DFT results

Task: estimate the optPBE-vdW result for Ga3 Pt3 Sc1 in R-3, rhombohedral.
Answer: density of states within about 0.4 eV of the Fermi level 0.294 states/eV per atom

Q: What does GGA-PBEsol give for a neutral W vacancy (next to 3 Nb and 5 W) in NbW2 in P-3m1 (36-atom cell)?
A: The density of states within about 0.4 eV of the Fermi level is 0.588 states/eV per atom.

Task: estimate the HSE result for N substituting for C (site 4 of 5) in Ta3NbC4 in R-3m (12.5% N).
Answer: density of states within about 0.4 eV of the Fermi level 0.276 states/eV per atom

Task: estimate the r2SCAN+SOC result for Mo1 Si8 Ta1 W2 in C2/m, monoclinic.
Answer: density of states within about 0.4 eV of the Fermi level 0.196 states/eV per atom

Q: What does vdW-DF2 give for neutral Co_{Fe} (14-fold site) in Co4 Fe3 Pt1 in I4/mmm, tetragonal (32-atom cell)?
A: The density of states within about 0.4 eV of the Fermi level is 0.949 states/eV per atom, the spin polarisation near the Fermi level is -53.07 %, the net spin moment of the cell is 59.02 μB and the largest spin moment on one atom is 2.751 μB.

Task: estimate the TASK result for neutral N_{C} (next to 6 Mo) in C2 Cr1 Mo3 N2 in P3m1, trigonal (32-atom cell).
Answer: density of states within about 0.4 eV of the Fermi level 0.364 states/eV per atom

Q: What does PBEsol+SOC give for Co3 Ni1 Ta1 Zr1 in R3m, rhombohedral (remark: doubtful: the average over energy may be far from the value at the Fermi level itself, and can even change the other way)?
A: The density of states within about 0.4 eV of the Fermi level is 1.297 states/eV per atom.

Q: What does r²SCAN give for substitutional vanadium on the gold site in A15 Ta3Au in Pm-3n, cubic (25% V)?
A: The density of states within about 0.4 eV of the Fermi level is 0.737 states/eV per atom.

Q: What does GGA-PBEsol give for Hf substituting for Zr in Zr2TiSn in P4/mmm (1 in 16)?
A: The density of states within about 0.4 eV of the Fermi level is 1.227 states/eV per atom.

Task: estimate the GGA-PBEsol result for Pb_{Ru} in B3 Ru2 in P63/mmc, hexagonal (1 in 16).
Answer: density of states within about 0.4 eV of the Fermi level 0.289 states/eV per atom

Q: What does rev-vdW-DF2 give for As1 Sc1 Te1 Y1 in Cm, monoclinic?
A: The density of states within about 0.4 eV of the Fermi level is 0.453 states/eV per atom.

Q: What does r2SCAN+rVV10 give for Zn substituting for Co in CsCo2Se2 in I4/mmm (25% Zn)?
A: The density of states within about 0.4 eV of the Fermi level is 0.261 states/eV per atom, the spin polarisation near the Fermi level is -99.65 %, the net spin moment of the cell is 7 μB and the largest spin moment on one atom is 2.169 μB.

Q: What does WC give for Ga4 In1 N3 P1 Sb1 in Cm, monoclinic?
A: The density of states within about 0.4 eV of the Fermi level is 0.149 states/eV per atom.

Task: estimate the r2SCAN+SOC result for Cu1 Pd12 Sb3 in P4/mmm, tetragonal.
Answer: density of states within about 0.4 eV of the Fermi level 0.498 states/eV per atom

Q: What does BEEF-vdW give for BaZn2Bi2 in P-3m1?
A: The density of states within about 0.4 eV of the Fermi level is 0.116 states/eV per atom.

Q: What does OFR2 give for neutral Rh_{Co} in Al3 Co1 Rh2 in P4/mmm, tetragonal (24-atom cell)?
A: The density of states within about 0.4 eV of the Fermi level is 0.270 states/eV per atom, the spin polarisation near the Fermi level is 21.47 %, the net spin moment of the cell is 1.184 μB and the largest spin moment on one atom is 0.530 μB.